cubic ZrCoNiSn (F-43m), (110) surface plane, film thickness 11.0 Å by LDA -> electron work function 4.21 eV